Calculated properties

Calculations on In₄RhSc₅ (P4/mmm) with PBEsol yield an atomic volume of 20.6 A^3/atom.

Calculations on SnGeSe₃ (P2₁/c) with rVV10 yield a conduction-band effective mass of 0.56 mₑ.

With r2SCAN, we obtain for a Co_Sn center in SnSb₂Te₄ (R3̄m) (substituted fraction x = 1/4) (remark: doubtful: it includes the strain energy of another functional's geometry) an energy of substitution of 1.30 eV.

With PET-OMat-S (machine-learned potential), we obtain for Sb₂CrS₆ (C2/m) (remark: doubtful: it includes the strain energy of another functional's geometry) a formation energy of -0.28 eV/atom.

Calculations on a V_Ag⁰ center in AuAgBa₂As₂ (P6̄m2) (24-atom cell, μi = μi(pure element)) with optB88-vdW (remark: doubtful: it includes the strain energy of another functional's geometry) yield an energy of formation of 0.44 eV.

With r2SCAN, we obtain for NiOsY₂Ge₄ (Pm) a unit cell dimension a of 4.145 Å, a unit cell dimension b of 4.236 Å, a lattice parameter c of 8.703 Å, a D_calc of 8.020 g/cm^3, an average nearest-neighbor distance of 2.535 Å and a mean nearest-neighbour (NN) distance of germanium for a coordination number of 3 of 2.434 Å.

Calculations on Mg3CdHgSeTe4 (P1) with r2SCAN yield an atomic volume of 32.8 A^3/atom.

With PBEsol+SOC, we obtain for HgTb (Pm3̄m) a theoretical bandgap of 0.00 eV.